First-principles data

## strontium hexafluorotitanate (SrTiF6) [R-3m, #166]
PBEsol results
mean electron effective mass: 4.43 m_e

## SrLa4Te5 [I4/mmm], (100) surface, 6.8 Å film
r2SCAN results
surface energy: 0.74 J/m2